Simulation summary

## CsBiCd2Br8 (space group C2/m, No. 12)
r2SCAN+rVV10 results
mean Cs Bader volume: 40.6 Å^3
mean Bi Bader volume: 21.9 Å^3
mean Cd Bader volume: 21.1 Å^3
mean Br Bader volume: 39.0 Å^3

## C15H7F3N2OS (space group P-1)
r2SCAN+rVV10 results
effective mass of electrons at an angle of 6° to the crystallographic a axis: 3.1 mₑ
effective electron mass at 6° to the b* axis: 29 mₑ
electron effective mass at 11° from the c axis: 43 mₑ

## LaNiBi2 (space group P4/nmm, No. 129)
r2SCAN+rVV10 results
mean La Bader volume: 23.1 Å^3
mean Ni Bader volume: 15.4 Å^3
mean Bi Bader volume: 32.5 Å^3

## Cs2MgBe2S4 (space group C2/m, No. 12)
r2SCAN shifted to the HSE06 gap results
index of refraction at 589 nm almost perpendicular to the ab-plane: 2.13
refractive index n_b at 589 nm: 2.14
refractive index for 589 nm light polarised at an angle of 7° to the a-axis: 2.15

## Ca3Pt4Ga2 (space group C2/m, No. 12)
r²SCAN results
unscreened free-electron (Drude) plasma energy: 4.24 eV
smallest principal value of unscreened ħω_p: 2.26 eV
energy of the lowest plasmon mode: 11.62 eV
LSPR quality factor −ε′/ε″ (λ = 633 nm): 0.54
percentage of solar radiation absorbed by an opaque slab: 41 %
T_vis of a 10 nm film: 43 %

## C17H12Cl5N4Re (space group P-1, No. 2)
r2SCAN+rVV10 results
shortest Re–Cl bond length: 2.35 Å

## Al4GeS7 (space group Pmn21)
r²SCAN results
average Bader charge of Al: 2.35 e
average Bader charge of Ge: 1.02 e
average Bader charge of S: -1.49 e

## Rh2CuZn8 (space group Immm, No. 71)
r²SCAN results
perceptual lightness L*: 82
color coordinate a*: 0.00
CIE b*: 8
colour coordinate C* (CIELAB): 8

## YRhSn (space group Pnma, No. 62)
r²SCAN results
D(E_F): 0.52 per eV per atom

## Tl2SnBr6 (space group I4/m, No. 87)
r2SCAN+rVV10 shifted to the HSE06 gap results
n_∞: 2.15
high-frequency dielectric constant: 4.61
real refractive index (589 nm): 2.26
birefringence Δn at long wavelengths: 0.004
Δn at 589 nm: 0.019
direct absorption onset at α = 1 μm⁻¹: 2.58 eV

## Sc2NiGe (space group P2_1/m, No. 11)
r²SCAN results
unsigned quadrupole coupling constant (QCC) of Ge: 25.9 MHz
highest NQR transition frequency for Ge: 4.25 MHz

## YMgIr4 (space group F-43m, No. 216), iridium-193 Mössbauer spectra
r²SCAN results
Ir Mössbauer isomer shift with respect to iridium metal: 1.03 mm/s

## UBi (space group R-3m)
r2SCAN+rVV10 results
U 6d partial density of states at the Fermi level per eV per U atom: 0.22
U 5f partial density of states at the Fermi level per eV per U atom: 0.13
Bi 6s partial density of states at the Fermi level per eV per Bi atom: 0.00
Bi 6p partial density of states at the Fermi level per eV per Bi atom: 0.032

## La2Nb2O5Se2 (space group I4/mmm, No. 139)
HSE06 results
maximum magnitude of the atomic-sphere moment μ(Nb): 0.34 μB
maximum magnitude of the atomic-sphere moment μ(O): 0.10 μB

## La6AlSb2 (space group P-62m)
r2SCAN+rVV10 results
remark: metallic, and in good metals electrons carry most of the heat
bulk/shear modulus ratio: 1.92
longitudinal sound velocity: 3.63 km/s
S-wave velocity V_S: 2.01 km/s
average sound speed v_avg: 2.24 km/s
θ_D: 207 K
minimum lattice thermal conductivity: 0.41 W/m·K

## Sr3MgPt3 (space group Cmcm, No. 63)
r²SCAN results
perceptual lightness L*: 70
color coordinate a*: 7
CIE b*: 9
colour coordinate C* (CIELAB): 11

## K3Cu2O4 (space group Cmcm)
r²SCAN results
bulk modulus B: 46 GPa

## Pd2SeS (space group P-4m2, No. 115)
HSE06 results
calculated minimum direct energy gap: 0.82 eV
calculated E_g (with SOC): 0.51 eV
calculated minimum vertical band gap in the presence of SOC: 0.77 eV

## YNiGe (space group Imm2)
r²SCAN results
E_f: -0.82 eV per atom

## V3GaC2 (space group P6_3/mmc, No. 194)
r²SCAN results
perceptual lightness L*: 75
color coordinate a*: 1
CIE b*: 0.00
colour coordinate C* (CIELAB): 1

## Ti5Co4Ga (space group P4/mmm, No. 123)
r²SCAN results
unscreened free-electron (Drude) plasma energy: 2.80 eV
smallest principal value of unscreened ħω_p: 1.87 eV
energy of the lowest plasmon mode: 15.72 eV
percentage of solar radiation absorbed by an opaque slab: 48 %
T_vis of a 10 nm film: 20 %
spectral extent of optical hyperbolicity: 0.00 eV

## SrVO(PO4) (space group C2/c, No. 15)
r2SCAN+U results
shortest P–O bond length: 1.55 Å
shortest V–O bond length: 1.85 Å
shortest Sr–O bond length: 2.41 Å

## AgNbWO6 (space group P-31c, No. 163)
r²SCAN results
in-plane (ab) hole effective mass: 1.5 mₑ
c-axis hole mass m_h,c: 0.84 mₑ

## CaSb3F15 (space group P2_12_12_1, No. 19)
r²SCAN results
E_f: -2.80 eV per atom